Computed values

Formula & Space group & Theory & Cell volume per atom [Å^3/atom] \\
\hline
MgZnS2 & Pna21 & revPBE0 & 21.7 \\